DFT results

With DFT-HSE06, we obtain for In2BiSbS4 in P2/m (remark: doubtful: it includes the strain energy of another functional's geometry) a ΔE_mix vs. R-3m InBiS2 and R-3m InSbS2 of -1.034 meV/atom.